Computed values

B3LYP-D4/C-PCM with no outer waters predicts that [Au(OH)3(H2O)](aq) (square planar, S = 0) has a shortest bond length from Au to hydroxide of 1.955 Å, a longest bond length from Au to hydroxide of 1.994 Å and a bond length from Au to water of 2.088 Å.